First-principles data

Task: estimate the PBE result for a (100) slab of PdNiGeSi (No. 31) (slab thickness = 6.8 Å).
Answer: mean distance to the nearest neighbour 2.344 Å, distance between the film's outermost nuclei 5.150 Å and shortest distance between two atoms 2.279 Å

Q: What does PBE+rVV10L give for a (110) slab of ScAuGe (No. 216) (slab thickness = 8.9 Å) (remark: doubtful: it includes the strain energy of another functional's geometry)?
A: The surface energy is 1.57 J/m².

Task: estimate the PBEsol result for a (11-20) slab of ordered In<sub>0.5</sub>Sc<sub>0.5</sub>N (No. 156) (slab thickness = 5.3 Å).
Answer: surface energy 1.59 J/m²

Task: estimate the PBEsol result for Ag<sub>4</sub>Bi<sub>4</sub>Se<sub>7</sub>S (No. 160).
Answer: density 8.196 g/cm³, mean distance to the nearest neighbour 2.809 Å, lattice constant a 8.228 Å, lattice constant c 19.20 Å, mean distance from Se to its 6 nearest neighbours 2.875 Å and mean distance from S to its 6 nearest neighbours 2.807 Å

Q: What does PBEsol give for GaH<sub>3</sub> (No. 227)?
A: The formation energy is 0.20 eV per atom.

Q: What does PBE give for a (010) slab of W<sub>2</sub>MoGeSi<sub>5</sub> (No. 8) (slab thickness = 6.9 Å)?
A: The work function is 4.31 eV.

Task: estimate the WC result for a film, in (010) orientation, of PdIn<sub>2</sub> (approximately 7 Å in thickness, {100}-oriented in the parent tetragonal frame, gold in place of the outermost indium) (remark: doubtful).
Answer: density of states within about 0.2 eV of the Fermi level 0.419 states/eV per atom

Q: What does PBE give for a (001) slab of alpha-Sr<sub>2</sub>VO<sub>4</sub> (No. 139) (slab thickness = 6.4 Å)?
A: The mean distance to the nearest neighbour is 2.148 Å, the distance between the film's outermost nuclei is 3.980 Å and the shortest distance between two atoms is 1.915 Å.